{"compound": "a free-standing (100) film of 6 cation layers cut from antipolar orthorhombic (Pbca) ZrO2", "system": "indexed on a 10.1 × 5.3 × 5.1 Å cell, with 2 × (O replaced by NH) on each face per 27 Å² cell", "method": "HSE06 on r2SCAN+rVV10 geometries", "remark": "not checked against measurements; the bare film is only metastable", "ΔE_rxn of the bare slab with NH₃, evolving H₂O, per O exchanged for NH (negative if exothermic) [eV]": 0.841}
{"compound": "freestanding Hf₀.₅Zr₀.₅O₂ membrane with (101) faces and 8 cation layers, derived from the polar oIII polymorph (Pca2_1)", "system": "P ∥ c, alternating Hf/Zr planes, 3 HCl(ads)/37 Å² on each face", "method": "PBEsol on r2SCAN+rVV10 geometries", "remark": "not checked against measurements; includes the effect of the field from its faces' net charge; the bare film is only metastable; it may have no barrier to the lower form; only metastable", "average adsorption energy E_ads per HCl molecule, referenced to the clean slab (negative if favourable) [eV]": -1.389}
{"compound": "freestanding HfO₂ membrane with (100) faces and 6 cation layers, derived from the polar oIII polymorph (Pca2_1)", "system": "polar along c, each face carrying 1 HCl per 25 Å² surface cell", "method": "one-shot HSE06 on r2SCAN+rVV10 orbitals and geometries", "remark": "not checked against measurements; the bare film is only metastable", "average adsorption energy E_ads per HCl molecule, referenced to the clean slab (negative if favourable) [eV]": -1.358}